DFT results

optB88-vdW run on Cd3S2O (space group Cc, monoclinic) (remark: doubtful: it includes the strain energy of another functional's geometry) finished: E_mix (ref. CdO and CdS, both P63mc) = 23.62 meV atom⁻¹